Calculated properties

rhombohedral perovskite BiAlO3, Ta_Al center, 1 in 8
functional: HSEsol
computed maximum bandgap in the neighbourhood of the Fermi energy: 2.293 eV

tetragonal CaAg2SnS4 (I-42m, No. 121), P_S center, 1 in 16
functional: GGA-PBEsol
computed maximum bandgap in the neighbourhood of the Fermi energy: 0.732 eV
computed E_gap (HOMO-LUMO): 0.000 eV